reaction Mo(CH2CHCH2)Cp(CO)2* → Mo(CH2CHCH)Cp(CO)2* + H* on Mo(110) precovered with 4.6 O per nm², slab cell with a surface area of 1.75 nm² by r2SCAN+rVV10//rev-vdW-DF2 (remark: the same calculation in rev-vdW-DF2 missed its lab check on clean surfaces' barriers; any barrier to entering the layer is left out) → transition-state energy referenced to the vapor-phase reactant -4.93 eV
the reaction Ru(EtCp)(dmpd)* → Ru(CH3C(CH)CHC(CH2)CH3)(EtCp)* + H* on Ru(10-15) precovered with 5.9 CO per nm², 1.69 nm² cell, dmpd: 2,4-dimethylpentadienyl by RPBE//rev-vdW-DF2 (remark: the barrier may be too high, as the path starts above the reactants' lowest state; any barrier to entering the layer is left out; the top lies below the separated reactants or products) → transition-state energy referenced to the vapor-phase reactant 0.26 eV
reaction SiH3N(CH3)2* → N(CH3)2* + SiH3* on Si-terminated CoSi2(111) precovered with 3.6 N(CH3)2 per nm², slab cell with a surface area of 1.12 nm² by RPBE//rev-vdW-DF2 (remark: the barrier may be too high, as the path starts above the reactants' lowest state; the layer rearranges into a higher form than its reference, and a lower one may exist; the path may rise further; a lower path may have been missed; only an estimate, as no saddle converged) → transition-state energy referenced to the vapor-phase reactant 2.90 eV
the reaction Al(CH3)3* → Al(CH3)2* + CH3* on Al-terminated RuAl(100) precovered with 14.9 F per nm², 1.07 nm² cell by optB88-vdW//rev-vdW-DF2 (remark: the same calculation in rev-vdW-DF2 missed its lab check on clean surfaces' barriers; the surface itself rearranges; any barrier to entering the layer is left out) → transition-state energy referenced to the vapor-phase reactant -0.47 eV
reaction Ni(dmap)2* → Ni(dmap)* + dmap* on Ni/Si-terminated NiSi(111) precovered with 2.6 N(CH3)2 per nm², 1.54 nm² cell, dmap: 1-dimethylamino-2-propoxide by rev-vdW-DF2 (remark: this method missed its lab check on clean surfaces' barriers; the layer rearranges into a higher form than its reference, and a lower one may exist; any barrier to entering the layer is left out) → transition-state energy referenced to the vapor-phase reactant -2.38 eV
reaction Ni(CH2CHCH2)(Cp)* → Ni(Cp)* + CH2CHCH2* on Si-terminated NiSi2(111) precovered with 5.2 CH3 per nm², slab cell with a surface area of 1.15 nm² by RPBE//rev-vdW-DF2 (remark: DFT didn't follow the whole path) → transition-state energy referenced to the vapor-phase reactant 1.71 eV, E_TS(covered) − E_TS(clean), both relative to the gas phase 1.89 eV
surface reaction Ir(MeNC(Me)NMe)(CO)₂(a) → Ir(CH₃NC(CH₃)NCH₂)(CO)₂(a) + H(a) on Ir(111) with a preadsorbed Al density of 11.2 nm⁻², 1.61 nm² cell, Me-amd: N,N'-dimethylacetamidinate by rev-vdW-DF2 (remark: this method missed its lab check on clean surfaces' barriers; the barrier may be far too high, as the path may not begin at the reactant's lowest pose; the search may have missed a lower arrangement of the layer; only an estimate, as no saddle converged) → transition-state energy referenced to the vapor-phase reactant -2.63 eV
MoO₂Cl₂* scission to MoO₂Cl* + Cl* on Si-terminated Mo₃Si (110) precovered by 7.4 Cl nm⁻², slab cell with a surface area of 1.35 nm² by RPBE//rev-vdW-DF2 (remark: the barrier may be too high, as the path starts above the reactants' lowest state; the layer rearranges into a higher form than its reference, and a lower one may exist; the saddle is mainly another motion than the bond's breaking) → transition-state energy referenced to the vapor-phase reactant 3.28 eV, E_TS(covered) − E_TS(clean), both relative to the gas phase 4.26 eV
reaction Al(EtCp)Cl2* → AlCl2* + (EtCp)* on Al-terminated NiAl(100) by RPBE//rev-vdW-DF2 → transition-state energy referenced to the vapor-phase reactant -1.59 eV
elementary step CH₃CH₂CH₃* + * → CH₃CH₂CH₂* + H* on Ni₂Al₃(10-11) with Al termination by RPBE//rev-vdW-DF2 → transition-state energy referenced to the vapor-phase reactant 1.32 eV
the reaction H2O* → OH* + H* on Rh(211) precovered with 1.7 acac per nm², 1.78 nm² cell, acac: acetylacetonate by rev-vdW-DF2 (remark: this method missed its lab check on clean surfaces' barriers; any barrier to entering the layer is left out) → transition-state energy referenced to the vapor-phase reactant 0.02 eV
reaction Al(CH3)2Cl* → Al(CH3)2* + Cl* on Al-terminated γ-TiAl(110) precovered with 6.6 I per nm², slab cell with a surface area of 1.37 nm² by RPBE//rev-vdW-DF2 (remark: the surface itself rearranges; the layer rearranges into a higher form than its reference, and a lower one may exist; may include a further rebuilding of the surface; any barrier to entering the layer is left out) → transition-state energy referenced to the vapor-phase reactant 0.83 eV
reaction SiCl4* → SiCl3* + Cl* on Si-terminated C54-TiSi2(111) precovered with 3.3 (Cp) per nm², slab cell with a surface area of 1.82 nm² by RPBE//rev-vdW-DF2 → transition-state energy referenced to the vapor-phase reactant 2.28 eV
the reaction RhCl(CO)2* → Rh(CO)2* + Cl* on Si-terminated MnP-type RhSi(011) (axes b < a < c) precovered with 12.6 H per nm², 1.58 nm² cell by r2SCAN+rVV10//rev-vdW-DF2 (remark: the same calculation in rev-vdW-DF2 missed its lab check on clean surfaces' barriers; the layer rearranges into a higher form than its reference, and a lower one may exist) → transition-state energy referenced to the vapor-phase reactant -2.05 eV, E_TS(covered) − E_TS(clean), both relative to the gas phase 1.56 eV
the reaction Ti(CH3)Cl3* → TiCl3* + CH3* on Al-terminated Al3Ti(110) precovered with 3.6 CH3CH(CH2)CH3 per nm², 1.4 nm² cell by RPBE//rev-vdW-DF2 (remark: the barrier may be too high, as the path starts above the reactants' lowest state; the layer rearranges into a higher form than its reference, and a lower one may exist; a lower path may have been missed; DFT didn't follow the whole path) → transition-state energy referenced to the vapor-phase reactant 2.78 eV
SiH₃N(CH₃)₂(ads) → SiH₂N(CH₃)₂(ads) + H(ads) on Si-terminated tetragonal MoSi₂(112), CO-precovered at 8.1 nm⁻², slab cell with a surface area of 1.24 nm² by rev-vdW-DF2 (remark: this method missed its lab check on clean surfaces' barriers; the layer has a lower arrangement that the search missed; the surface itself rearranges; counts from the reactant's rearranged layer; the top may be too high, as its layer is in a higher form than the reactant's; may include a further rebuilding of the surface; only an estimate, as no saddle converged) → transition-state energy referenced to the vapor-phase reactant 0.67 eV